1. SrLa$_2$SnC (space group P4/mmm): r²SCAN Fermi-level DOS including spin-orbit effects 0.18 per eV per atom
2. NbPd$_7$Sb$_2$ (space group I4/mmm): r²SCAN Fermi-level DOS including spin-orbit effects 0.65 per eV per atom
3. HfZr$_8$ (space group P6/mmm): r²SCAN Fermi-level DOS including spin-orbit effects 0.79 per eV per atom, atomization energy per atom with SOC 5.65 eV per atom
4. Yb$_3$TaO$_6$ (space group C2/m): r²SCAN Fermi-level DOS including spin-orbit effects 1.62 per eV per atom
5. ScPt$_5$Sb (space group P4/mmm): r²SCAN Fermi-level DOS including spin-orbit effects 0.11 per eV per atom
6. La$_2$HgGe$_2$ (space group P4/mbm): r²SCAN Fermi-level DOS including spin-orbit effects 0.50 per eV per atom
7. ScRuIrGa (space group Pmmm): r²SCAN Fermi-level DOS including spin-orbit effects 0.39 per eV per atom
8. La$_3$Pt$_3$Sb$_4$ (space group I$\bar{4}$3d): r²SCAN+rVV10 Fermi-level DOS including spin-orbit effects 0.73 per eV per atom
9. ScTiSb (space group P4/nmm): r²SCAN Fermi-level DOS including spin-orbit effects 0.73 per eV per atom
10. Sc$_4$HfN$_4$ (space group I4/m): r²SCAN Fermi-level DOS including spin-orbit effects 0.26 per eV per atom, atomization energy per atom with SOC 6.48 eV per atom
11. Rh$_2$IrZn$_9$ (space group P$\bar{1}$): r²SCAN Fermi-level DOS including spin-orbit effects 0.36 per eV per atom, atomization energy per atom with SOC 2.76 eV per atom
12. Zr$_2$IrAl (space group P2$_1$/m): r²SCAN Fermi-level DOS including spin-orbit effects 0.73 per eV per atom, atomization energy per atom with SOC 6.05 eV per atom